1. Pb3HfTi2O9 in P-3m1: PBE hole effective mass (harmonic mean over directions) 0.508 m_e
2. Ca2TiSnO6 in P4/mmm, No. 123, P = 3 GPa: r2SCAN (remark: doubtful) hole effective mass (harmonic mean over directions) 1.135 m_e
3. Mg3ZnO4 in P3m1, No. 156: PBE hole effective mass (harmonic mean over directions) 1.006 m_e
4. Tl3AsSe3 (thallium arsenic selenide) in R3m, No. 160: r2SCAN hole effective mass (harmonic mean over directions) 0.446 m_e
5. SnO2 (tin dioxide) in P4_2/nmc, No. 137: r2SCAN hole effective mass (harmonic mean over directions) 1.079 m_e
6. SnWO5 in Pm, +0.8% biaxial strain in the (001) plane: r2SCAN hole effective mass (harmonic mean over directions) 2.100 m_e, energy relative to the unstrained structure 1.448 meV atom⁻¹, direction-averaged in-plane stress σ_ip (positive for tension) 2.101 GPa
7. CuGaW2O8 in P2, No. 3: r2SCAN (remark: doubtful) hole effective mass (harmonic mean over directions) 3.350 m_e
8. rhombohedral aluminum fluoride, at the lattice parameters of GaF3: rSCAN (remark: doubtful) hole effective mass (harmonic mean over directions) 3.369 m_e